Within PET-OMat-S (machine-learned potential), TaZrTeS3 (space group Pm) (remark: doubtful: it includes the strain energy of another functional's geometry) is found to have a formation energy referenced to the P2/m phases of TaZrS4 and TaZrTe4 of 7.822 meV per atom.

The (11-20) surface of Cd2IP (space group R3m, rhombohedral) (6.5 Å thick film) was studied in r2SCAN, where its ionization potential equals 5.55 eV.

Within PBE+D3(BJ), BrPW (space group R3m, rhombohedral) is found to have a Voigt–Reuss–Hill shear modulus of 50.52 GPa, a Young's modulus (Voigt–Reuss–Hill average) of 121.6 GPa, a single-crystal elastic constant C11 of 197.4 GPa, a single-crystal elastic constant C12 of 40.72 GPa, a single-crystal elastic constant C13 of 30.10 GPa and a single-crystal elastic constant C33 of 79.07 GPa.

Within r2SCAN, a free-standing 2D crystal of ReSe4W (space group Cm, monoclinic) (1 layer thick) (remark: doubtful: it includes the strain energy of another functional's geometry) is found to have a ΔHf of -0.36 eV per atom.

Within SevenNet-l3i5 (machine-learned potential), a neutral Ti vacancy (site 1 of 2) in Ti3CN2 (space group Immm) (30-atom cell, from the pure elements) is found to have an E_form of 4.89 eV.

Within PBEsol, the Mg_Al defect in AlInPSb (space group P3m1, trigonal) (on 1 of 9 sublattice sites) is found to have a unit cell dimension a of 4.241 Å, a lattice parameter c of 7.025 Å, an average nearest-neighbor distance at the 4-coordinate dopant site of 2.672 Å and an atomic volume change ΔΩ/Ω0 of 0.486 %.

Within PBEsol, the (010) surface of Ge2NiPd (space group Pmc21, orthorhombic) (12.0 Å thick film) is found to have an avg. NN distance rNN of 2.397 Å, a slab thickness d between the centres of the outermost atoms of 10.71 Å and a minimum interatomic distance of 2.342 Å.

The (001) surface of MnP-type CrP (space group Pnma, orthorhombic) (5.9 Å thick film) was studied in LDA (remark: doubtful), where its density of states within about 0.2 eV of the Fermi energy equals 1.258 states/eV per atom.

Within optB88-vdW, a thin film exposing the (110) face of CdTe (thickness ≈ 14 Å) is found to have an ionization potential of 5.21 eV.

Within r2SCAN, the neutral V_As defect in As2Pd (space group Pa-3, cubic) (calculated in a cell of 24 atoms) is found to have a density of states within about 0.4 eV of the Fermi energy of 0.255 states/eV per atom.

O4SiZn2 (space group I-42d, tetragonal) was studied in PBE, where its computed widest band gap in the vicinity of the Fermi level equals 2.642 eV and its computed HOMO-LUMO gap equals 2.642 eV. Measurements on O4SiZn2 (willemite, R-3) find a band gap of 5.4 eV.

AuZnP3 (space group C2/m) was studied in vdW-DF-C09, where its ΔHf equals 0.03 eV per atom.

Al2NP (space group P3m1) was studied in HSE06, where its computed widest band gap in the vicinity of the Fermi level equals 0.284 eV and its computed HOMO-LUMO gap equals 0.284 eV.

Al3Ni2Pt (space group Cmmm, orthorhombic) was studied in PET-OMat-S (machine-learned potential), where its ΔHf equals -0.74 eV per atom.

Within WC, the neutral Ge_Se defect in a sheet of Ge4S2SeTe (relative to the pure elements, supercell of 32 atoms) (remark: doubtful: it includes the strain energy of another functional's geometry) is found to have an E_form of 1.81 eV.

Within WC, the (100) surface of ordered Ba0.5Sr0.5Si2 (space group I-4m2, tetragonal) (9.0 Å thick film) (remark: doubtful: it includes the strain energy of another functional's geometry) is found to have a surface energy γ of 0.89 J/m².